At the r2SCAN level, the (001) surface of YTiGe in P4/nmm, #129 shows a γ$_{surf}$ of 0.81 J/m². According to r2SCAN, NaCu$_4$Cd$_2$Ga$_5$ in P4/mbm, #127 has a total magnetic moment per atom of 0.00 μB per atom. At the r2SCAN+rVV10 level, Mg$_7$Zn$_8$AlOF$_{31}$ in Cm, #8 shows a bulk modulus K of 115 GPa. According to r2SCANh, Sc$_2$Te$_3$ in R$\bar{3}$m, #166 has a formation energy of -1.44 eV atom⁻¹. According to r2SCAN+U+rVV10, CuCrO$_4$ in Cmcm, #63 has a modulus of rigidity (G) of 42 GPa and a Young's modulus of 108 GPa. According to r2SCAN+rVV10, LiBiMgO$_4$ in P4$_1$22, #91 has a ρ of 6.07 g/cc, an energy relative to the most stable decomposition products of 33 meV per atom and a cohesive energy E$_c$ of 4.32 eV atom⁻¹. According to r2SCAN+rVV10, TaNF2 in Pnma has a formation energy of -2.53 eV atom⁻¹. According to r2SCAN, Ca$_2$U$_2$O$_7$ in Fd$\bar{3}$m, #227 has a formation energy of -3.47 eV atom⁻¹. According to r2SCAN, the V$_{Ag}^{×}$ defect in Ag$_2$Se in Cmcm, #63 has a change in net spin moment caused by a single vacancy of 0.00 μB. At the HSE06 level, MgGe$_2$SeCl$_4$ in P3m1, #156 shows a theoretical band gap of 2.63 eV. At the G0W0@r2SCAN level, LiMgB$_3$C$_3$ in P6$_3$22, #182 shows a theoretical QP gap at the G0W0 level of 1.84 eV. At the r2SCAN level, ScNb$_2$Tc$_2$ in R$\bar{3}$m, #166 shows a total magnetic moment per atom of 0.00 μB per atom.